First-principles data

| Compound | Case | Method | Distance between the Cu-Mo neighbours that the load stretches most (at 0% strain) [Å] | Largest void radius at 0% strain (measured to the nearest nucleus) [Å] |
|---|---|---|---|---|
| substitutional Mo at the Σ5(210)[001] symmetric tilt grain boundary in fcc Cu | one Mo atom per 0.14 nm² of boundary, pulled along its normal at 0 K with the lateral lattice held, 30-site bicrystal 3.6 Å across at its narrowest with boundaries 12 Å apart, strain counted from the clean bicrystal's length | r²SCAN | 2.73 | 2.0 |